Simulation summary

Formula; Space group; Theory; Result
tetragonal Ti2MoPd; P4/mmm, tetragonal; r2SCAN meta-GGA; "density ρ 7.92 g/cc; energy above the convex hull of competing phases -49 meV per atom; E_coh per atom 5.20 eV per atom; density of states at the Fermi energy 0.61 per eV per atom"
orthorhombic HfAsTe; Immm, orthorhombic; r²SCAN+rVV10; "density ρ 9.50 g/cc; energy above the convex hull of competing phases 1 meV per atom; E_coh per atom 5.01 eV per atom; density of states at the Fermi energy 0.11 per eV per atom"
cubic Pd6AuTe; Fm-3m, cubic; r2SCAN meta-GGA; "density ρ 12.48 g/cc; energy above the convex hull of competing phases 34 meV per atom; E_coh per atom 3.94 eV per atom; density of states at the Fermi energy 0.84 per eV per atom"
tetragonal Al2IrO6; P42/mnm, tetragonal; r2SCAN meta-GGA; "density ρ 6.67 g/cc; energy above the convex hull of competing phases 42 meV per atom; E_coh per atom 5.62 eV per atom"